Computed values

- hexagonal K2MnH9 (potassium manganese hydride) (#189): r²SCAN shear modulus 9.6 GPa, modulus of elasticity in tension 24.9 GPa, Poisson's ratio 0.30, crystal density 1.80 g/cc, B 20.8 GPa, universal anisotropy factor AU 0.11
- hexagonal Y6CuSb2 (yttrium copper antimonide) (#189): r2SCAN+rVV10 (remark: metallic, and in good metals electrons carry most of the heat) Pugh's ductility index (B/G) 1.72, longitudinal speed of sound 4.47 km s⁻¹, transverse speed of sound 2.56 km s⁻¹, Debye sound velocity vD 2.84 km s⁻¹, characteristic Debye temperature Θ 282 K, minimum phonon thermal conductivity 0.59 W/mK
- cubic Nb-Co-Ag compound NbCo4Ag (#216): r²SCAN Nb 4d PDOS at EF (states/eV/Nb atom) 0.53, Co 3d PDOS at EF (states/eV/Co atom) 1.24, Ag 4d PDOS at EF (states/eV/Ag atom) 0.083
- tetragonal TbCrO4 (terbium chromium oxide) (#98): r2SCAN+U principal EFG component Vzz at the Cr site 10.5 ×10²¹ V/m², electric field gradient asymmetry η at the chromium nucleus 0.20, magnitude of the Cr quadrupole coupling constant 37.9 MHz, highest NQR transition frequency for Cr 19.1 MHz, principal EFG component Vzz at the O site -4.29 ×10²¹ V/m², electric field gradient asymmetry η at the oxygen nucleus 0.96